Calculated properties

crystal  space group  method  remark  result
LaBiSe3  P21/m, #11  r2SCAN shifted to the HSE06 gap+SOC  -  calculated absorption onset energy minus bandgap 0.02 eV; absorption threshold for vertical transitions at α = 10 μm⁻¹ 1.74 eV; direct absorption coefficient at 589 nm 21 per μm; η_max of an ideal 0.5 μm thick solar cell (direct transitions only) 25.9 %
Pt2AuIn  I4/mmm, #139  r2SCAN  -  unscreened plasma frequency 6.61 eV; rms electron group velocity at E_F 10.1 ×10⁵ m/s; product of electrical resistivity ρ and carrier mean free path λ 12.0 ×10⁻¹⁶ Ω m²; lowest free-carrier plasma energy 5.66 eV; highest plasma frequency ω_p in any direction 8.19 eV; resistivity scaling figure of merit ρλ for the best axis 8.04 ×10⁻¹⁶ Ω m²
YbPdGa2  Cmcm, #63  r2SCAN  -  spectral reflectance R(λ) at 450 nm 51 %; spectral reflectance R(λ) at 550 nm 54 %; spectral reflectance R(λ) at 633 nm 58 %; spectral reflectance R(λ) at 650 nm 58 %
ScMg2Rh2  Cmmm, #65  r2SCAN  -  zz component of the Sc electric-field-gradient tensor in its principal axis system -1.13 ×10²¹ V/m²; EFG asymmetry parameter η at the Sc site 0.37; unsigned quadrupole coupling constant (QCC) of Sc 6.03 MHz; position of the highest-frequency peak in the scandium NQR spectrum 1.27 MHz; zz component of the Mg electric-field-gradient tensor in its principal axis system 0.90 ×10²¹ V/m²; EFG asymmetry parameter η at the Mg site 0.56
La3Pd4Ga2  C2/m, #12  r2SCAN  -  bare conduction-electron plasma energy E_p 3.34 eV; smallest principal value of unscreened ħω_p 2.62 eV; ħω of the lowest plasmon 11.70 eV; quasi-static Q_LSPR (−ε_1/ε_2) at 633 nm 0.34; total solar absorptance of an opaque surface 41 %; visible transmittance T_vis at a film thickness of 10 nm 37 %
C12H15N3O  P-1, #2  r2SCAN+rVV10 shifted to the HSE06 gap  -  absorption threshold for vertical transitions at α = 1 μm⁻¹ 4.46 eV; calculated absorption onset energy minus bandgap 0.05 eV; absorption threshold for vertical transitions at α = 10 μm⁻¹ 4.78 eV; direct absorption coefficient at 589 nm 0.00 per μm; η_max of an ideal 0.5 μm thick solar cell (direct transitions only) 0.0 %
MoBr2Cl  Pmmn, #59  r2SCAN+U+rVV10 shifted to the HSE06 gap  -  absorption threshold for vertical transitions at α = 1 μm⁻¹ 3.27 eV; calculated absorption onset energy minus bandgap 0.12 eV; absorption threshold for vertical transitions at α = 10 μm⁻¹ 3.50 eV; direct absorption coefficient at 589 nm 0.00 per μm; η_max of an ideal 0.5 μm thick solar cell (direct transitions only) 2.4 %
V2Rh5Ge  Pbam  r2SCAN  -  electronic DOS at the Fermi energy 0.87 per eV per atom
LaAg6Sn6  Immm, #71  r2SCAN  -  hyperbolic window width 0.00 eV; average interband dielectric loss factor ε″ over the 800–2500 nm band 50
LaRh4Sn  F-43m, #216  r2SCAN  -  d_NN(Rh–Rh) 2.63 angstrom; nearest-neighbour bond length d(Rh–Sn) 3.12 angstrom; nearest-neighbour bond length d(La–Rh) 3.13 angstrom
Ba2PdSi  Amm2, #38  r2SCAN  -  unscreened plasma frequency 2.00 eV; rms electron group velocity at E_F 3.24 ×10⁵ m/s; product of electrical resistivity ρ and carrier mean free path λ 42.3 ×10⁻¹⁶ Ω m²; lowest free-carrier plasma energy 1.09 eV; highest plasma frequency ω_p in any direction 2.77 eV; resistivity scaling figure of merit ρλ for the best axis 23.9 ×10⁻¹⁶ Ω m²
Y2ScZnN  P4/mmm  r2SCAN  -  bare conduction-electron plasma energy E_p 2.15 eV; smallest principal value of unscreened ħω_p 2.01 eV; ħω of the lowest plasmon 12.12 eV; total solar absorptance of an opaque surface 54 %; visible transmittance T_vis at a film thickness of 10 nm 26 %; hyperbolic window width 0.00 eV
SrCaPt2Ga4  Amm2, #38  r2SCAN  -  elastic constant C44 23.8 GPa; elastic constant C55 28.7 GPa; elastic constant C66 60.0 GPa
YSc2RhAl3Si2  Amm2, #38  r2SCAN  -  zz component of the Y electric-field-gradient tensor in its principal axis system 2.93 ×10²¹ V/m²; EFG asymmetry parameter η at the Y site 0.37; zz component of the Sc electric-field-gradient tensor in its principal axis system 1.36 ×10²¹ V/m²; EFG asymmetry parameter η at the Sc site 0.74; unsigned quadrupole coupling constant (QCC) of Sc 7.21 MHz; position of the highest-frequency peak in the scandium NQR spectrum 1.46 MHz
Ba2Pd6CuSi  C2/m, #12  r2SCAN  -  unsigned quadrupole coupling constant (QCC) of Cu 27.2 MHz; position of the highest-frequency peak in the copper NQR spectrum 13.7 MHz; zz component of the Si electric-field-gradient tensor in its principal axis system -4.90 ×10²¹ V/m²; EFG asymmetry parameter η at the Si site 0.15
Co2Pd2Pt5  P-1, #2  r2SCAN  -  saturation magnetization 0.61 T; spin polarisation at the Fermi level -48 %
rhombohedral MoB2  -  r2SCAN  -  spectral reflectance R(λ) at 450 nm 42 %; spectral reflectance R(λ) at 550 nm 46 %; spectral reflectance R(λ) at 633 nm 49 %; spectral reflectance R(λ) at 650 nm 50 %
La6CuAg  I4/mmm  r2SCAN  -  number of electrons in occupied 4d states per Ag atom 9.7; occupied Ag 4d band center relative to the Fermi level -5.16 eV
Rb2KAgCl4  Cmcm, #63  r2SCAN+rVV10  -  nearest-neighbour bond length d(Ag–Cl) 2.59 angstrom; nearest-neighbour bond length d(Rb–Cl) 3.10 angstrom; nearest-neighbour bond length d(K–Cl) 3.24 angstrom
Ba4GeSeBr2  P2/m, #10  r2SCAN+rVV10  -  interband ε_2 at 3 eV 2.7; interband ε_2 at 5 eV 4.2
Rb4PbBr6  R-3c, #167  r2SCAN+rVV10  -  in-plane electron effective mass m*_ab 3.7 mₑ; electron m* (∥ c) 2.1 mₑ
VFe2Pd6  Fmmm, #69  r2SCAN  -  net magnetic moment μ 0.63 μB/atom
Ir2ZrGa  I4/mmm  r2SCAN  -  CIELAB lightness 74; a* 2; b* (CIELAB color) -6; metric chroma C*_ab 6
Sc5NiIn4  P4/mmm, #123  r2SCAN  metallic, and in good metals electrons carry most of the heat  ratio of bulk modulus to shear modulus 1.87; speed of longitudinal sound waves 4.77 km/s; transverse sound velocity 2.66 km/s; mean acoustic wave velocity 2.96 km/s; Debye characteristic temperature 320 K; theoretical minimum κ_L 0.74 W/(m K)